a (10-10)-oriented Nb<sub>2</sub>Co<sub>3</sub>Ge surface [P6<sub>3</sub>/mmc] (12.6-Å-thick slab) was studied in v2-sregTM, where its calculated band gap equals 0.0 eV. Within TM, a (10-10)-oriented MgZn<sub>5</sub>Se<sub>4</sub>Te<sub>2</sub> surface [P31m] (12.4-Å-thick slab) is found to have a calculated band gap of 2.1 eV.